DFT results

Formula & Symmetry & Case & Functional & Energy in PBEsol above the mixture of its competing phases [meV per atom] \\
\hline
Hf$_{4}$NS & P6$_{3}$/mmc & compare: mixture & PBEsol against the same mixture & 27 \\
NbPS & Immm & compare: mixture & PBEsol against the same mixture & 38 \\
Si$_{4}$TaW & P6$_{2}$22 & compare: mixture & PBEsol against the same mixture & 34 \\
ScCu2GeSi & P4/nmm & compare: mixture & PBEsol against the same mixture & 27 \\